PBEsol on HSE06 geometries run on gallium nitride, germanium on the gallium site neighboring the nitrogen self-interstitial, charge +1, spin 1/2, about C1 symmetry, nucleus: N with 4 Ga at 1.93 to 1.96 Å, 2.83 Å from the atom with the most spin finished: isotropic ¹⁴N hyperfine coupling a = 9.71 MHz, axial ¹⁴N hyperfine coupling b (A∥ = a + 2b) = 2.37 MHz, quadrupole coupling eQVzz/h of ¹⁴N = -0.42 MHz, net spin on the atom (in its Voronoi cell) = 0.047 electrons
PBEsol run on a 6-atom Re cluster on bare TiC(100), lowest form found, unreacted with the surface (remark: the same calculation in r2SCAN+rVV10 missed its lab check) finished: binding energy per atom against isolated adatoms (positive if bound) = 1.60 eV, energy to detach one atom as an isolated adatom = 2.71 eV, energy per atom relative to the bulk metal = 1.67 eV, binding energy per atom against free atoms (positive if bound) = 7.12 eV, energy to split into adsorbed clusters of 4 and 2 atoms = 3.03 eV, energy to split into adsorbed clusters of 3 and 3 atoms = 4.99 eV
r2SCAN+rVV10 run on Na-B co-doped wurtzite ZnO with 8.33% Na and 8.33% B on the cation sites, zero pressure, one Zn40Na4B4O48 SQS, single-domain state (remark: not checked against measurements) finished: piezoelectric constant e33 = 1.49 C/m², piezoelectric constant e31 = -0.44 C/m², piezoelectric constant e15 = -0.47 C/m², piezoelectric constant e31,f of a clamped film = -1.23 C/m²
r2SCAN run on H interstitial in an amorphous In-W mixed oxide (In:W = 5:1 by moles of metal), 165-atom supercell, sample 5, EF at the CBM, referenced to ½H2 (remark: a learned potential made the glass; not checked against measurements) finished: formation energy at the most stable site (charge +1) = -0.84 eV, formation energy at the most stable site (charge -1, counting only the hydride at -1) = 0.56 eV, formation energy at the most stable site (charge -1, as a hydroxyl beside two trapped electrons) = 0.14 eV
HSE06 run on zinc telluride, erbium on the zinc site (remark: the carriers may be the host's own; this method missed its lab check) finished: highest stable charge = 1 e
HSE06 on r2SCAN geometries run on amorphous Ga-Zn mixed oxide with a molar Ga-to-Zn ratio of 5:1, O atom (bonded to 3 Ga; 2.43 Å from the defect) at an O vacancy holding one H (charge +1; as H on metal; the missing O was bonded to 3 Ga; nearest metals Ga at 1.7 Å, Ga at 2.3 Å, Ga at 2.5 Å, Ga at 2.9 Å and Ga at 3.3 Å) (remark: such values missed their lab check; a learned potential made the glass; the sign means little, as η is near 1) finished: quadrupole coupling C_Q of ¹⁷O = 5.16 MHz
LAK on r2SCAN geometries run on amorphous Ga-Zn oxide (Ga:Zn = 1:1), O atom (bonded to 1 Ga and 3 Zn; 3.27 Å from the defect) at an O vacancy holding one H (charge -1; as H on metal; the missing O was bonded to 2 Ga and 1 Zn; nearest metals Zn at 1.7 Å, Ga at 1.7 Å, Ga at 2.1 Å, Zn at 3.4 Å and Ga at 3.5 Å) (remark: such values missed their lab check; a learned potential made the glass; metals trap two of the electrons) finished: quadrupole coupling C_Q of ¹⁷O = -2.66 MHz
r2SCAN run on amorphous In-Zn mixed oxide with a molar In-to-Zn ratio of 1:5, Zn atom (bonded to 5 O; 2.64 Å from the defect) at interstitial H (charge +1; as a hydroxyl; nearest metals Zn at 2.4 Å, Zn at 2.5 Å, Zn at 2.5 Å, Zn at 2.6 Å and Zn at 2.6 Å) (remark: not checked against measurements; a learned potential made the glass; includes a lasting rearrangement of the glass; without the cell's charged background, about 0.2 eV higher per unit of positive charge; with the core hole its sign may differ) finished: initial-state Zn 1s binding-energy shift (relative to its element's mean in the defect-free film) = -0.41 eV, initial-state Zn 1s binding-energy shift (relative to the same atom without the defect) = 0.02 eV
r2SCAN run on β-gallium oxide [C2/m], beryllium on the gallium site neighboring lithium at an interstitial site, charge 0, at a 4-fold site of Ga, Cs symmetry, local vibrational mode: the 2nd highest of 2, shared by the defect's Li and Be (remark: its lab check passed, but had no case like this) finished: harmonic wavenumber = 901 cm-1, harmonic wavenumber (⁶Li in place of ⁷Li at the defect's Li) = 927 cm-1
r2SCAN run on additional tantalum atom in the amorphous Hf41Si11N48 matrix, seeded in the largest open-volume sites and relaxed, site-averaged (remark: a learned potential made the glass) finished: Bader charge of Ta (at rest) = 1.46 e, Bader volume of Ta (at rest) = 14.9 Å³, magnetic moment of Ta (at rest) = 0 μB, distance from Ta to its nearest atom (at rest) = 2.07 Å
PBEsol (partly with r2SCAN force constants) + T-matrix and Boltzmann transport run on rhombohedral indium gallium zinc oxide [R3m], titanium on the gallium site, modeled as ordered, q = +1 defects at 1E20/cm³, no phonon scattering by electrons or holes (remark: the same calculation in r2SCAN missed its lab check on dopants that give free carriers; the defect's scattering is probably a little low; the real, disordered material conducts heat much less well) finished: lattice thermal conductivity at 300 K (along c) = 16.4 W/(m K)
HSE06 on r2SCAN geometries run on amorphous In-Zn mixed oxide with a molar In-to-Zn ratio of 1:1, Zn atom (bonded to 4 O; 3.65 Å from the defect) at interstitial H (charge -1; as H on metal; nearest metals In at 1.9 Å, Zn at 2.0 Å, In at 2.2 Å, In at 3.0 Å and In at 3.4 Å) (remark: such values missed their lab check; a learned potential made the glass; usually not the lowest form at this charge; includes a lasting rearrangement of the glass) finished: quadrupole coupling C_Q of ⁶⁷Zn = 18.7 MHz
PBEsol on HSE06 geometries run on orthorhombic Hf0.5Zr0.5O2(100)/amorphous SiO2 stack, interstitial H (charge -1; 0.4 Å into the amorphous SiO2 from the interface; nearest its centre are H at 0.0 Å, Si at 1.6 Å and Zr at 2.1 Å) in a stack (remark: atoms' shifts narrowly missed their lab check; one small model of the interface; the alloy is an ordered stand-in) finished: initial-state Si 2p binding-energy shift caused by the defect (one atom 1.6 Å from the defect's centre) = -0.43 eV, initial-state Zr 3d binding-energy shift caused by the defect (one atom 2.1 Å from the defect's centre) = -0.34 eV
r2SCAN on rescaled PBEsol geometries run on cubic platinum [Fm-3m], self-supporting film (orientation (111), thickness 0.68 nm), 3-atomic-layer slab, ordered Cl adsorption on the top side at a coverage of 7.5 × 10¹⁴ atoms/cm², conduction along [1-21] at 300 K (remark: not checked against measurements; the adsorbed atoms are so close that they probably repel and overlap) finished: ballistic conductance per width = 13.8 G₀/nm, ballistic conductance per cross-sectional area = 1.57 ×10¹⁵ S/m², ratio to the bulk's ballistic conductance per area = 0.761, ratio to the bulk's conductivity (at the same constant relaxation time) = 0.632, ratio to the clean film's ballistic conductance (along the same crystal direction) = 0.917
r2SCAN+rVV10 run on HfO2:Nd (6.25 cat%) in the monoclinic P21/c phase with compensating V_O on 1.56% of sites, in-plane lattice fixed to the polar phase's (001) plane at -2% biaxial strain, most stable orientation of this phase, one Hf30Nd2O63 special quasirandom structure (remark: not checked against measurements) finished: energy relative to the polar Pca21 film = -11.5 meV per formula unit
r2SCAN run on β-silicon nitride [P63/m], oxygen on the nitrogen site neighboring a vacancy on the nitrogen sublattice, 3-fold Si-coordinated N site (mean distance 1.73 Å) and 3-fold Si-coordinated N site (mean distance 1.74 Å), total magnetic moment 0 μB for q = -2 and 1 μB for q = -3 (remark: this method missed its lab check) finished: transition level above valence band (-2/-3) = 4.40 eV, transition level below conduction band (-2/-3) = 0.59 eV
r2SCAN-D4//ωB97X-D3(BJ) run on gaseous CoCp(PMe3)⁺, quartet, cation of: (cyclopentadienyl)(trimethylphosphine)cobalt (remark: the doublet is spin-contaminated, so the true gap may differ much) finished: electronic energy of the doublet relative to the quartet = 0.22 eV
r2SCAN on HSE06 geometries run on diamond cubic Si [Fd-3m], Zn on Si's site next to interstitial Cr, charge +1, spin 3/2, about C3v symmetry, nucleus: Cr with 1 Zn at 2.45 Å and 9 Si at 2.57 to 2.87 Å, part of the defect and with the most spin (remark: may be spin-contaminated) finished: net spin on the atom (in its Voronoi cell) = 3.305 electrons
PW6B95-D3(BJ)//ωB97X-D3(BJ) run on gas-phase reaction SiBr2F2 + HF → SiBrF3 + HBr finished: reaction enthalpy at 298 K = -61.5 kJ/mol
r2SCAN run on additional lithium atom in the amorphous WSi2 matrix, seeded in the largest open-volume sites and relaxed, site-averaged (remark: a learned potential made the glass) finished: Bader charge of Li (at the easiest hop's saddle) = 0.83 e, Bader volume of Li (at the easiest hop's saddle) = 3.0 Å³, magnetic moment of Li (at the easiest hop's saddle) = 0 μB, distance from Li to its nearest atom (at the easiest hop's saddle) = 2.34 Å
r2SCAN ΔSCF on r2SCAN+rVV10 geometries run on ruthenium (0001) bearing a complete H adlayer in the fcc positions, N atom (bonded to 2 C and Si; N-C 1.48 Å, N-Si 1.77 Å) of intact adsorbed SiH2(NEt2)2, surface coverage 0.63 nm⁻² (remark: its lab check passed, but had no case like this; at best metastable, as a reacted form is lower) finished: core-level N 1s binding energy (from the Fermi level, calibrated to one measured line) = 398.09 eV
HSE06-D3//r2SCAN+rVV10 run on CF3C(OH)=CHC(O)CF3 adsorbed on the bare In0.5Ga0.5As(110) surface, associative (non-dissociative) adsorption at 0.69 nm⁻² (remark: the same calculation in r2SCAN+rVV10 missed its lab check; the alloy is an ordered stand-in) finished: adsorption energy (negative if bound) = -1.11 eV
r2SCAN run on additional antimony atom in the amorphous Ni50Zr50 matrix, seeded in the largest open-volume sites and relaxed, site-averaged (remark: not checked against measurements; a learned potential made the glass) finished: solution energy (against bulk Sb) = -0.66 eV, solution energy at the easiest hop's saddle (against bulk Sb) = 0.29 eV
r2SCAN run on hexagonal aluminum nitride [P63mc], (10-10) cleavage through a layer of substitutional Bi on N sites, wurtzite (B4), planar density of Bi: 1.62 at./nm² (1 per 4 planar primitive cells), electrically neutral cell, cut through the 1.79 Å interlayer gap, termination: Al and N on both sides, Bi on the relaxed post-cleavage surface (remark: may depend on the slab's thickness; may be a surface state) finished: depth of the highest filled level below the vacuum level (of the face with Bi) = 4.51 eV
PBEsol run on Ruddlesden-Popper-type Ba5Ti4O13, stress-free, space group Fmm2, the ideal Ruddlesden-Popper cell's axes a ≤ b, single domain at 0 K and fixed strain (remark: the same calculation in r2SCAN+rVV10 missed its lab check; seems to include a switch that may be irreversible; the cell is polar, so this may be a frozen ferroelectric's response) finished: permittivity between fields of ±1 MV/cm (along b) = 152, polarization induced by 1 MV/cm (along b, in the stiffer sense) = 3.96 μC/cm², energy density stored at 1 MV/cm (along b, in the stiffer sense) = 1.87 J/cm³, polarization induced by 1 MV/cm (along b, in the softer sense) = 22.84 μC/cm², energy density stored at 1 MV/cm (along b, in the softer sense) = 8.97 J/cm³
RPBE at r2SCAN's lattice run on cubic scandium oxide [Ia-3], vacancy on the scandium sublattice neighboring hydrogen at an interstitial site, charge 0, C1 symmetry, local vibrational mode: the 2nd highest of 4, a bend or wag of H across its bond to O finished: harmonic wavenumber = 913 cm-1
HISS run on rutile TiO2 [P42/mnm], Os on Ti's site, net spin 3 μB at charge +1 and 2 μB at charge 0 (remark: depends on the cell's size; the host also self-traps holes; such values missed their lab check) finished: vertical emission energy if radiative (hole capture at charge 0) = 1.80 eV, vertical photoionization energy (hole release from charge +1) = 3.69 eV
r2SCAN on HSE06 geometries run on rutile GeO2 [P42/mnm], vanadium (V, which isn't a vacancy) on Ge's site, charge -1, spin 1, about D2h symmetry, nucleus: Ge with 6 O at 1.84 to 1.92 Å, 3.44 Å from the atom with the most spin, mean of 4 alike finished: quadrupole coupling eQVzz/h of ⁷³Ge = 23.0 MHz, net spin on the atom (in its Voronoi cell) = 0.004 electrons
HSE06 run on tetragonal ordered In0.5Al0.5P [P-4m2], gadolinium on the aluminum site finished: distance from the Gd atom to its nearest neighbour, P (charge 0) = 2.70 Å, displacement of the Gd atom from the lattice site (charge 0) = 0.02 Å
LAK with a full core hole on r2SCAN geometries run on amorphous In-Ga-Zn-O (In:Ga:Zn = 4:2:3), O atom (of a hydroxyl; neighbours Ga at 1.89 Å (which has 5 O), Zn at 1.93 Å (4 O); H at 0.995 Å; 0.99 Å from the defect) at interstitial H (charge +1; as a hydroxyl; nearest metals Ga at 2.3 Å, Zn at 2.4 Å, Ga at 2.8 Å, In at 3.1 Å and Zn at 3.2 Å), broadened by 1 eV, energy scale aligned to the experimental peak of ZnO (remark: not checked against measurements; a learned potential made the glass) finished: peak cross-section of the O K-edge absorption (the only peak) = 1.43 Mb
r2SCAN run on amorphous In-Ga-Zn-O (In:Ga:Zn = 2:3:1), In atom (bonded to 6 O; 2.69 Å from the defect) at interstitial H (charge -1; as a hydroxyl; nearest metals Ga at 2.3 Å, In at 2.7 Å, In at 2.8 Å, In at 3.1 Å and Ga at 3.2 Å) (remark: such values missed their lab check, which had only other elements; a learned potential made the glass; it may ionize in a larger cell; metals trap two of the electrons, and in HSE06 such forms are almost never as stable as charge +1) finished: quadrupole coupling C_Q of ¹¹⁵In = -187 MHz, field-gradient asymmetry η = 0.32
r2SCAN+rVV10 run on GeS2 (amorphous), reaction S-S + HCl → S-Cl + H-S of one molecule with one S-S bond, at one 2.06 Å bond picked for a low transition state, with the attacked S bonded to 1 S and 1 Ge, and the leaving S to 2 S at an angle of 107° to the bond, with the molecule beside it, before it reacts (remark: a learned potential made the glass) finished: Bader charge of the attacked S = -0.34 e, Bader charge of the leaving S = 0.02 e, Bader charge of the molecule's Cl = -0.28 e, Bader charge of the transferred H = 0.30 e